Computed values

bare (001) surface of monoclinic HfO₂, surface Hf atom (bonded to 4 O, and to O and F of the adsorbate; 0.8 Å below the adsorbate-free surface's top heavy atom) beside intact adsorbed hexafluoroacetylacetone (enol), coverage 0.95 per nm²
functional: PBEsol ΔSCF on r2SCAN+rVV10 geometries
remark: its lab check passed, but had no case like this; the surface is metastable, as it has a lower form; at best metastable, as a reacted form is lower; a bond of the surface opens; less sure for a transition metal in a compound
Hf 4f7/2 relative binding energy (substrate line set to zero): 0.32 eV